Q: What does r2SCAN+rVV10 give for the band of the C-C stretch of CH3 bonded to C (mixed with the N-C stretch of CH3 bonded to N; one mode per cell) at the reacting site before the step O-H* + O-Hf(NEtMe)3* → (O)2Hf(NEtMe)2* + HNEtMe (earlier: Hf(NEtMe)4 binds at O-H and loses NEtMe as HNEtMe) on amorphous SiO$_2$ surface carrying 4.1 × 10¹⁴ OH/cm² (1.5 nm² per periodic cell) (remark: one small patch, and a learned potential made the glass)?
A: The mean bond distance of the stretching bonds is 1.516 Å, the Cartesian interatomic force constant along the bond is 19.4 eV/Å² and the portion of the band attributable to the stated motion is 34 %.

Task: estimate the PBEsol result for the band of the N-C stretch of CH2 bonded to C and N (mixed with the N-C stretch of CH3 bonded to N; skeletal bend at Hf bonded to three N and O; one mode per cell) at the reacting site after the step O-H* + Hf(NEtMe)4 → O-Hf(NEtMe)3* + HNEtMe on fully passivated Si(100)-2×1 with one OH on each dimer atom along one side of the row and one H on each along the other (1.2 nm² per periodic cell) (remark: the product may have lower forms).
Answer: mean bond distance of the stretching bonds 1.468 Å

Task: estimate the r2SCAN+rVV10 result for the band of the N-H stretch of NH bonded to two Si (one mode per cell) at the reacting site after the step N-HfCl3* + NH3 → N-HfCl2(NH2)* + HCl (earlier: HfCl4 binds at N-H and loses Cl as HCl) on β-Si$_3$N$_4$(0001) with 6.0 NH$_2$/nm² and 6.0 NH/nm² (1.5 nm² per periodic cell) (remark: the product may have lower forms).
Answer: mean bond distance of the stretching bonds 1.017 Å and Cartesian interatomic force constant along the bond 39.8 eV/Å²